[r2SCAN] Au5In3 (Cmcm): lattice parameter a = 8.088 Å, lattice constant b = 7.548 Å, unit cell dimension c = 10.73 Å
[r2SCAN] MnFe4Pt4Ni (P4mm), Au_Pt defect (site 3 of 4), 25% Au substitution (remark: not the ground state): lattice parameter a = 2.746 Å, unit cell dimension c = 18.35 Å, ⟨dNN⟩ (dopant site, 12-fold coordination) = 2.773 Å, relative variation of the volume per atom = 1.788 %
[r2SCAN] γ-TiAl (P4/mmm), Fe substituting for Al, 25% Fe (remark: doubtful: the cells may be in different spin or electronic states, so their differences needn't come from the stated change): lattice parameter a = 2.821 Å, unit cell dimension c = 3.951 Å, ⟨dNN⟩ (dopant site, 12-fold coordination) = 2.812 Å, relative variation of the volume per atom = -2.078 %
[r2SCAN] Mo3Ag (Cmmm): lattice parameter a = 3.187 Å, lattice constant b = 4.387 Å, unit cell dimension c = 9.154 Å, ρ = 10.27 g/cm³, mean nearest-neighbour distance = 2.706 Å, shortest interatomic distance = 2.704 Å
[HSE06] NaBi2NbO6 (P2_1/c): lattice parameter a = 5.594 Å, lattice constant b = 6.095 Å, unit cell dimension c = 9.696 Å, ρ = 7.556 g/cm³, mean nearest-neighbour distance = 2.066 Å, cell angle beta (conventional cell) = 123.1 degrees
[r2SCAN] CaTiNbIr2 (I-4m2), Sc_Ca defect, substitution level 1/5: lattice parameter a = 4.350 Å, unit cell dimension c = 10.49 Å, ⟨dNN⟩ (dopant site, 16-fold coordination) = 3.349 Å, relative variation of the volume per atom = -0.904 %
[HSE06] Cd3HgSe4 (Pmc21): lattice parameter a = 8.705 Å, lattice constant b = 7.537 Å, unit cell dimension c = 7.105 Å
[r2SCAN] YRh2GaSi (P4/nmm), Hf_Y defect, substitution level 1/8: lattice parameter a = 4.003 Å, unit cell dimension c = 10.47 Å, ⟨dNN⟩ (dopant site, 16-fold coordination) = 3.127 Å, relative variation of the volume per atom = -0.929 %
[r2SCAN] Pt2CuAl (P4/mmm), Sc_Pt defect, substitution level 1/16: lattice parameter a = 3.974 Å, unit cell dimension c = 3.540 Å, ⟨dNN⟩ (dopant site, 12-fold coordination) = 2.765 Å, relative variation of the volume per atom = 1.626 %
[rVV10] V2WMoTe8 (Pmm2): lattice parameter a = 3.620 Å, lattice constant b = 13.81 Å, unit cell dimension c = 6.330 Å
[r2SCAN] CdZn3S2Te2 (R3m), Al_Zn defect (next to 1 S and 3 Te), substitution level 1/12: lattice parameter a = 4.160 Å, unit cell dimension c = 41.23 Å, ⟨dNN⟩ (dopant site, 4-fold coordination) = 2.528 Å, relative variation of the volume per atom = 1.666 %
[r2SCAN] Sr2CuGa (R3m): lattice parameter a = 4.376 Å, unit cell dimension c = 24.31 Å, ρ = 3.812 g/cm³, mean nearest-neighbour distance = 2.886 Å, shortest interatomic distance = 2.526 Å
[r2SCAN] MgTe (F-43m), Ga substituting for Mg, 1 in 16: lattice parameter a = 6.471 Å, ⟨dNN⟩ (dopant site, 4-fold coordination) = 2.831 Å, relative variation of the volume per atom = 0.284 %
[rVV10] ordered PtSe1.2Te0.8 (P-1): lattice parameter a = 3.950 Å, lattice constant b = 6.629 Å, unit cell dimension c = 14.58 Å
[PBEsol] UCuSb (P63/mmc), Ta substituting for U, 1 in 12: lattice parameter a = 4.860 Å, unit cell dimension c = 5.531 Å, ⟨dNN⟩ (dopant site, 14-fold coordination) = 3.010 Å, relative variation of the volume per atom = -1.555 %
[r2SCAN] NiAu5Cu6 (Cmmm): lattice parameter a = 3.905 Å, lattice constant b = 11.76 Å, unit cell dimension c = 7.288 Å
[r2SCAN] SnS2 (I41/amd), Ge substituting for S, 1 in 16: lattice parameter a = 7.363 Å, unit cell dimension c = 10.65 Å, ⟨dNN⟩ (dopant site, 3-fold coordination) = 2.780 Å, relative variation of the volume per atom = 1.559 %
[r2SCAN] Mg7In2 (P-31m): lattice parameter a = 5.523 Å, unit cell dimension c = 7.745 Å, ρ = 3.245 g/cm³, mean nearest-neighbour distance = 3.166 Å, shortest interatomic distance = 3.164 Å
[r2SCAN] Fr2AgBiCl6 (Fm-3m): lattice parameter a = 10.86 Å
[r2SCAN] ZrCuGe2 (P4/nmm), Pd_Cu defect, substitution level 1/8: lattice parameter a = 3.795 Å, unit cell dimension c = 9.236 Å, ⟨dNN⟩ (dopant site, 8-fold coordination) = 2.606 Å, relative variation of the volume per atom = 0.799 %
[r2SCAN] Rb2NaLiTe2 (P-4m2), Sb_Te defect, substitution level 1/8: lattice parameter a = 5.093 Å, unit cell dimension c = 8.212 Å, ⟨dNN⟩ (dopant site, 4-fold coordination) = 3.071 Å, relative variation of the volume per atom = 0.740 %
[r2SCAN] RuIr3 (C2/m), In_Ir defect (site 3 of 3), substitution level 1/24: lattice parameter a = 5.431 Å, lattice constant b = 5.428 Å, unit cell dimension c = 8.157 Å, ⟨dNN⟩ (dopant site, 12-fold coordination) = 2.775 Å, relative variation of the volume per atom = 1.107 %
[r²SCAN+D3(BJ)] Y2SSe2 (R3m): lattice parameter a = 4.090 Å, unit cell dimension c = 28.25 Å, ρ = 4.476 g/cm³, mean nearest-neighbour distance = 2.747 Å, average distance d_avg from Se to the 3 nearest atoms = 2.873 Å
[r2SCAN] Sc3NbO (R-3m), Ta substituting for Nb, 1 in 7: lattice parameter a = 6.259 Å, unit cell dimension c = 7.661 Å, ⟨dNN⟩ (dopant site, 12-fold coordination) = 3.117 Å, relative variation of the volume per atom = -0.057 %